Simulation summary

Crystal	Space group	Case	Functional	Remark	Result
SrCu2GeSe4	P3121	-	HSE06	-	computed minimum vertical gap between the valence and conduction bands 1.61 eV; computed energy gap including spin-orbit interaction 1.54 eV
V₃Ca₅O₁₃	#174	-	r2SCAN+U	-	mass per unit volume 3.16 g cm⁻³; ΔE vs. competing phases 7 meV per atom
Be3ReO2(OH)N2	Pm	-	the RPA on parting layers (on PBEsol's orbitals, with r2SCAN+rVV10's spacing and relaxation)	-	exfoliation energy per unit area at the RPA level 77.8 meV/Å^2
BaGeN₂	#64	gallium-for-germanium substitution	derived from HSE06, and from the study of a defect (r2SCAN, against HSE06's band edges, with one trapped carrier's self-interaction removed)	-	depth of the dopant acceptor level from the nearest band edge 0.56 eV
Hf₇B₁₀N₂(0001) surface	#187	-	r2SCAN	-	surface energy per unit area 3.44 J/m2
Zr₃Y₂CN₄(101̄10) surface	#160	-	r2SCAN	-	r2SCAN molecular adsorption energy of NH₃ -0.80 eV
pyrochlore Mn₂Y₂O₇	-	neutral oxygen vacancy	HSE06	-	change in net magnetic moment per vacancy 2 μ_B
Ti₆Hf₂N₇	#225	-	r2SCAN	-	shear modulus μ 156 GPa; tensile modulus 386 GPa
ReMg₁₆Sb₇N₂₄	#6	-	r2SCANh	-	net magnetization 0.00 μB/atom
Pt₄SmB	#191	-	r2SCAN	-	formation enthalpy -0.86 eV/atom
Cu₃O₄	#2	-	r2SCAN+U+rVV10	-	formation enthalpy -0.51 eV/atom
Sc₆K₂Te₉	#164	-	r2SCAN+rVV10	the magnetic order is undecided	maximum local magnetic moment 0.21 μ_B; μ0M 0.00 T; magnitude of the spin polarization at the Fermi level 17 %; magnetic energy difference ΔE = E_other − EFM (lowest-energy other order) -2 meV per magnetic atom
Th₃Ca₂Na₂N₆	#166	-	HSE06	-	computed Eg 2.49 eV
AlIn₂As₃	#20	-	DD-RSH-CAM with spin-orbit coupling	-	computed bandgap difference (lowest direct − fundamental, DD-RSH-CAM) 0.00 eV
indium tellurate	#150	-	r2SCAN+rVV10	-	bulk modulus B 170 GPa
copper(I) antimonide	#194	-	r2SCAN	-	bulk modulus B 110 GPa